[PBE0-1/3] Au1 Cu1 K2 Te2 in P-6m2, #187: computed smallest direct gap = 1.566 eV